Compound, Symmetry, Case, Theory, Result
GeSc2Se2Te2, I-4m2, -, PET-MAD-S 1.6 (machine-learned potential), lowest q = 0 optical phonon frequency ν_opt (minus sign if imaginary) -83.09 cm-1
AlN, -, +1% [11-20] uniaxial strain, PET-MAD-S 1.6 (machine-learned potential), lowest q = 0 optical phonon frequency ν_opt (minus sign if imaginary) 248.6 cm-1
BAl3Sb2As2, Amm2, -, PBE+D4, lowest q = 0 optical phonon frequency ν_opt (minus sign if imaginary) 43.66 cm-1
ZnSnN2, R3m, -, PET-OMAD-S+D3(BJ) (machine-learned potential), lowest q = 0 optical phonon frequency ν_opt (minus sign if imaginary) 87.81 cm-1
InAl5N5P, P3m1, -, PET-OMAD-S (machine-learned potential), lowest q = 0 optical phonon frequency ν_opt (minus sign if imaginary) -25.78 cm-1
Si3Sn, P-4m2, "(001) plane strained biaxially by +1.6%, remaining dimensions unchanged", LDA, lowest q = 0 optical phonon frequency ν_opt (minus sign if imaginary) 97.17 cm-1
HfOSe, F-43m, -, MACE-MPA-0 (machine-learned potential), lowest q = 0 optical phonon frequency ν_opt (minus sign if imaginary) 116.4 cm-1
Sc2InGaO6, R3, "uniaxial ε_[1-100] = +3%, ε⊥ = 0", PBEsol, lowest q = 0 optical phonon frequency ν_opt (minus sign if imaginary) 139.3 cm-1; mean clamped-ion dielectric constant 4.853; n∞ (orientational average) 2.203